With r2SCAN+rVV10, we obtain for an F atom (bonded to Si of the surface) of reacted NF3 (split into FN (on Ge and Si), F (on Si) and F (on Ge)) on Si0.5Ge0.5(100)-(2×1) with the dangling bond of every dimer atom saturated by one Cl (θ = 0.82 nm⁻²) (remark: one random arrangement of the alloy; other products may be lower) a bond length F-Si (to the surface) of 1.63 Å and a height above the adsorbate-free surface's top heavy atom of -2.3 Å. Calculations on the band of the wag of CH2 bonded to two C (mixed with the twist of CH2 bonded to two C; C-C stretch of CH2 bonded to two C; the lower in wavenumber of 2 such; one mode per cell) at the reacting site after the step Ru(chd)(CO)3 → Ru(chd)(CO)2* + CO (chd = 1,3-cyclohexadiene) on α-cristobalite SiO2(101) with 4.9 single silanols per nm² (1.6 nm² cell) with r2SCAN+rVV10 (remark: the product may have lower forms) yield a share of the named motion in the band of 32 %. Calculations on a surface Hf atom (bonded to 5 O, and to N of the adsorbate; 0.6 Å below the adsorbate-free surface's top heavy atom; one of 2 alike) beside reacted Ta(NMe2)5 (split into C8H24N4Ta (on Hf and O) and C2H6N (on Hf)) on bare m-HfO2(001) surface (θ = 0.95 nm⁻²) with r2SCAN ΔSCF on r2SCAN+rVV10 geometries (remark: its lab check passed, but had no case like this; the surface is metastable, as it has a lower form; includes a rearrangement of the slab; other products may be lower; less sure for a transition metal in a compound) yield a core-level Hf 4f7/2 binding-energy shift (relative to the substrate's own line) of -0.50 eV, an initial-state part of the Hf 4f7/2 shift (relative to the substrate's own line) of -0.50 eV and a final-state (screening) part of the Hf 4f7/2 shift (relative to the substrate's own line) of 0.00 eV. With PBE0-D3(BJ) on r2SCAN+rVV10 geometries, we obtain for the reaction Si-O + NH3 → Si-NH2 + H-O of one molecule with one Si-O bond in BSG (Si30B8O72, B:Si = 4:15) (3-bond average, typical sites) (remark: barely checked against measurements; the glass is a bond-switching model; probably about 0.2 eV too low, to judge by coupled cluster on molecules) a transition-state energy (relative to the free gas and the empty glass) of 1.58 eV. Calculations on the Ge_Cd defect in cadmium(II) telluride (CdTe) (N↑ − N↓ equivalent to 1 μB at q = +1 and 0 μB at q = 0) with r²SCAN (remark: this method missed its lab check) yield a transition level above valence band (+1/0) of 0.51 eV and a transition level below conduction band (+1/0) of 0.66 eV. Measurements on CdTe (F-43m) find a defect level below the conduction band of 0.95 eV (for Ge, deep donor, Cd site). With r²SCAN, we obtain for an O atom (bonded to 3 Ga; 3.38 Å from the defect) at an O vacancy holding one H (charge -1; as H on metal; the missing O was bonded to 3 Ga; nearest metals Ga at 1.6 Å, Ga at 1.9 Å, Ga at 2.1 Å, Ga at 3.2 Å and Ga at 3.4 Å) in am-Ga2O3 (remark: such values missed their lab check; a learned potential made the glass; metals trap two of the electrons) a quadrupole coupling C_Q of ¹⁷O of 5.71 MHz and a field-gradient asymmetry η of 0.69. Calculations on cyclo[C(CH3)(Si)CHCHCHCH]* on Sc/Si-terminated ScSi (010) (cell axes c < a < b) with rev-vdW-DF2 (remark: this method missed its lab check; some starts fell apart, so it may be short-lived) yield a formation energy (against CH4(g), SiH4(g) and H2(g)) of 5.29 eV. Calculations on the Pt_Mo defect in 2H-molybdenum(IV) telluride [P6_3/mmc] with DD-RSH-CAM (remark: spin-orbit coupling matters here, and is left out; less sure for a partly filled d or f shell) yield a transition level above valence band (+1/0) of 0.15 eV, a transition level below conduction band (+1/0) of 0.99 eV, a transition level above valence band (0/-1) of 0.75 eV and a transition level below conduction band (0/-1) of 0.39 eV.